Computed values

With ωB97X-D3(BJ), we obtain for gaseous SiH2BrI⁺ (doublet, cation of: bromoiodosilane) a H-Si-I bond angle of 111 °.
Calculations on the (201) twin boundary in MnP-type NiSi with r²SCAN yield a min. Ni-Ni interatomic distance, d_min of 2.54 Å, a minimum Ni-Si internuclear distance of 2.20 Å and a min. Si-Si interatomic distance, d_min of 2.40 Å.
Calculations on a Zn atom (bonded to 5 O; 2.59 Å from the defect) at interstitial H (charge +1; as a hydroxyl; nearest metals Zn at 2.4 Å, Zn at 2.5 Å, Zn at 2.6 Å, Zn at 2.8 Å and Zn at 2.9 Å) in amorphous InGaZnO_x (In/Ga/Zn molar ratio 1/3/6) with LAK on r2SCAN geometries (remark: such values missed their lab check; a learned potential made the glass; includes a lasting rearrangement of the glass) yield a QCC C_Q for Zn-67 of -29.5 MHz.
Calculations on a polar o-phase (Pca21) Hf0.5Zr0.5O2 (111) film with 5 layers of metal ions and vacuum on both sides (polar axis c, Hf and Zr in alternate planes, with 1 × (O replaced by N on the positive face and O replaced by F on the negative face) per 45 Å² cell) with LDA on r2SCAN+rVV10 geometries (remark: not checked against measurements) yield a specific surface energy (mean of both faces, relative to the crystal and free HF and NH3 and H2O at 0 K) of 1.60 J/m^2, an energy relative to the bulk monoclinic (P21/c) phase and free HF and NH3 and H2O at 0 K of 495.9 meV per cation, a bulk energy difference ΔE, parent phase minus monoclinic (P21/c) phase of 43.3 meV per cation, an energy change from the bare film (per pair of charges put on the faces, taking up HF and NH3 and giving off H2O, negative if favorable) of 0.041 eV and a vacuum-level shift on going from the negatively to the positively polarised face of -0.27 eV.
With r²SCAN, we obtain for a Ru substitutional on Ga in GaP (M_tot = 1 μ_B at q = 0, M_tot = 2 μ_B at q = -1) (remark: the spin is unsure; such values missed their lab check) a relaxation energy in charge state 0, from the equilibrium geometry of charge state -1 of 0.17 eV, a Huang–Rhys factor in charge state 0, starting from the geometry of charge state -1 of 8.6, an effective phonon energy ħΩ in charge state 0, along the 0/-1 configuration coordinate of 18 meV, a relaxation energy in charge state -1, from the equilibrium geometry of charge state 0 of 0.16 eV, a Huang–Rhys factor in charge state -1, starting from the geometry of charge state 0 of 8.3 and an effective phonon energy ħΩ in charge state -1, along the 0/-1 configuration coordinate of 18 meV.
Calculations on the reaction N-H* + MoCp2H2 → N-MoH2(C5H5)* + CpH (MoCp2H2 = bis(cyclopentadienyl)dihydridomolybdenum) on NH2/NH-terminated amorphous Si3N4 (4.3 NH2/nm², 4.3 NH/nm²) (1.16 nm² surface unit cell, gas-phase pressure of 10 Pa) with transition-state theory on rev-vdW-DF2//r2SCAN+rVV10 (remark: this method missed its lab check on sticking probabilities; its edge-sharing tetrahedra may be unusually reactive; one patch of a glass that a learned potential made; the slab has a lower form) yield a log10(net TOF / s⁻¹) at 150 °C, without competing reactions of -17.1, a log10(net TOF / s⁻¹) at 250 °C, without competing reactions of -14.1, a log10(net TOF / s⁻¹) at 350 °C, without competing reactions of -12.1 and a log10(net TOF / s⁻¹) at 450 °C, without competing reactions of -10.6.
With LAK on r2SCAN geometries, we obtain for an In atom (bonded to 5 O; 3.29 Å from the defect) at interstitial H (charge -1; as H on metal; nearest metals Ga at 1.6 Å, Ga at 2.1 Å, Zn at 2.9 Å, Ga at 3.2 Å and Ga at 3.2 Å) in amorphous InGaZnO_x (In/Ga/Zn molar ratio 2/1/2) (remark: such values missed their lab check, which had only other elements; a learned potential made the glass; usually not the lowest form at this charge) a ¹¹⁵In quadrupole coupling C_Q (eQV_zz/h) of 279 MHz.
Calculations on an O atom (bonded to 3 In; 3.10 Å from the defect) at an O vacancy (charge +2; the missing O was bonded to 2 In, 1 Ga and 1 Zn; nearest metals In at 2.1 Å, In at 2.3 Å, Ga at 2.4 Å, Zn at 2.9 Å and Ga at 3.3 Å) in amorphous In-Ga-Zn oxide (In:Ga:Zn = 3:1:2) with r²SCAN (remark: not checked against measurements; a learned potential made the glass; includes a lasting rearrangement of the glass; without the cell's charged background, about 0.2 eV higher per unit of positive charge; with the core hole its sign may differ) yield an initial-state ΔBE(O 1s) vs. the O mean in the defect-free film of -0.86 eV and an O 1s binding energy shift in the initial-state approximation, relative to the same atom without the defect of 0.02 eV.